{"formula": "YFePdSi2", "sg": "I-4m2", "case": "(100) surface, 9.9 Å film", "xc": "HSE", "remark": "doubtful: it includes the strain energy of another functional's geometry", "surface energy [J/m²]": 1.10}
{"formula": "CuHf5Sb3", "sg": "P63/mcm", "case": "Bi_Sb, 1 in 12", "xc": "r²SCAN+D3(BJ)-ATM+SOC", "density of states within about 0.4 eV of the Fermi level [states/eV per atom]": 0.501}
{"formula": "Ni2AuCu8", "sg": "C2/m", "case": "(001) surface, 11.0 Å film", "xc": "GGA-PBEsol", "work function [eV]": 4.56}
{"formula": "ordered Hg0.5Zn0.5S0.75Te0.25", "sg": "Pm", "case": "P_S (site 3 of 6), 1 in 12", "xc": "GGA-PBEsol", "remark": "doubtful", "substitution energy [eV]": 0.91}
{"formula": "Au4Ca5Ge", "sg": "P4/mmm", "case": "(110) surface plane, 5.0 Å film", "xc": "optB88-vdW", "work function [eV]": 2.89}
{"formula": "NbCuTe2", "sg": "P21/m", "case": "(001) surface, 13.8 Å film", "xc": "GGA-PBEsol", "work function [eV]": 4.18}
{"formula": "Bi5Sn2Ba4", "sg": "P2/m", "xc": "r²SCAN", "volume [Å³ per atom]": 38.3}
{"formula": "TiSe2", "sg": "R-3m", "case": "freestanding sheet, 2 layers", "xc": "LDA (VWN)", "density of states within about 0.2 eV of the Fermi level [states/eV per atom]": 0.305}
{"formula": "CuAu5", "sg": "Cmmm", "xc": "r²SCAN", "volume [Å³ per atom]": 16.6}
{"formula": "PtPdTe4", "sg": "C2/m", "xc": "r²SCAN", "volume [Å³ per atom]": 25.5}
{"formula": "PtSn2TiSe8", "sg": "P1", "case": "Sn_Se[0] (site 3 of 8), 24-atom cell", "xc": "r²SCAN+rVV10", "density of states within about 0.4 eV of the Fermi level [states/eV per atom]": 0.307}
{"formula": "TiCu2", "sg": "P6/mmm", "xc": "HSE", "density of states within about 0.2 eV of the Fermi level [states/eV per atom]": 0.546, "mean Fermi velocity [10⁵ m/s]": 5.316}
{"formula": "HgCuF5", "sg": "C2/m", "xc": "vdW-DF2", "remark": "doubtful: the run may have ended in a false, metastable or unconverged electronic or spin state", "theoretical widest gap near the Fermi level [eV]": 1.691, "theoretical gap between filled and empty levels [eV]": 0.000}
{"formula": "ordered CaCu2Si0.5Ge0.5", "sg": "P-3m1", "case": "(10-10) surface plane, 3.5 Å film", "xc": "HSE", "density of states within about 0.2 eV of the Fermi level [states/eV per atom]": 0.279}
{"formula": "AgTi3", "sg": "P4/nmm", "case": "Cd_Ag, 1 in 8", "xc": "GGA-PBEsol", "substitution energy [eV]": -0.15}
{"formula": "Bi2Sb4SeTe8", "case": "sheet", "xc": "r²SCAN", "lattice constant a [Å]": 4.303, "lattice constant b [Å]": 11.40, "height between the outermost atoms [Å]": 7.508}